Calculated properties

Calculations on OsCs₂O₂F₄ in C2/m, No. 12 with PBEsol yield a lowest zone-center optical phonon frequency (negative if imaginary) of 51.25 1/cm.
With rVV10, we obtain for Pt₂Sn₃S₁₀ in C2/m, No. 12 a lowest zone-center optical phonon frequency (negative if imaginary) of 36.26 1/cm.
Calculations on FeIr2Ni in I-4m2 with SevenNet-l3i5 (machine-learned potential) yield a lowest zone-center optical phonon frequency (negative if imaginary) of 103.0 1/cm.
With PBEsol, we obtain for CoCaLiH₆ in F-43m, No. 216 a lowest zone-center optical phonon frequency (negative if imaginary) of 203.8 1/cm, a ⟨ε∞⟩ of 4.607, a long-wavelength index of refraction (isotropic average) of 2.146 and an extraordinary minus ordinary refractive index of 0.000.